Calculated properties

crystal  space group  system  theory  cleavage energy [J m⁻²]
In₃GaSe₄  Pm  two-dimensional crystal, 1 layer  PBE+D3(BJ)  0.30